{"formula": "GaMnPt", "sg": "P63/mmc, hexagonal", "case": "Ti replacing Mn (Ti_Mn), 25% Ti", "xc": "LDA", "DOS within ~0.4 eV of E_F [states/eV per atom]": 0.625, "spin polarisation in the vicinity of the Fermi level [%]": -15.76, "total spin moment per cell [Bohr magnetons]": 8.93, "maximum atom-resolved spin moment [Bohr magnetons]": 3.074}